GGA-PBEsol gives Sr4NiPd3In4 (Pm, No. 6) an energy of formation of -0.6 eV/atom.
HSE gives the neutral Au vacancy (site 2 of 3) in Au5Cu3 (Cmmm, No. 65) (32 atoms/cell) a density of states within about 0.4 eV of the Fermi level of 0.232 states/eV per atom.
SOGGA gives Sr4TiCoO8 (Cmmm) a largest spin moment on one atom of 0.701 μB.
LAK predicts that KAg3ZrSe2S2 (Cmm2) has an energy of mixing from KAg3ZrSe4 and KAg3ZrS4 in the P-43m structure of -4.414 meV/atom.
GGA-PBEsol gives a (010)-oriented surface of HfCo6Zn5 (Cmmm, No. 65) (film 18.2 angstroms in thickness) a density of states within about 0.2 eV of the Fermi level of 1.144 states/eV per atom.
PET-OMat-S (machine-learned potential) gives CoGa2 (P4/mmm) a bulk modulus of 113 GPa.
HSE gives Mg substituting for Zn (site 3 of 4) in CdZnTe2 (P1) (1 in 8) a calculated widest gap near the Fermi level of 1.845 eV and a calculated gap between filled and empty levels of 1.845 eV.
HSE gives a (110)-oriented surface of CrRh2Te4 (C2/m, No. 12) (film 7.5 angstroms in thickness) a work function of 4.9 eV.